Computed values

Within DFT (r2SCAN), MgAg8Ga6 [R-3] is found to have a ⟨q_Bader⟩(Mg) of 1.53 e, a ⟨q_Bader⟩(Ag) of -0.30 e and a ⟨q_Bader⟩(Ga) of 0.15 e. Within DFT (r2SCAN), Y2RuIr3Ge4 [P-4m2] is found to have a ⟨q_Bader⟩(Y) of 1.83 e, a ⟨q_Bader⟩(Ru) of -0.56 e, a ⟨q_Bader⟩(Ir) of -1.35 e and a ⟨q_Bader⟩(Ge) of 0.24 e.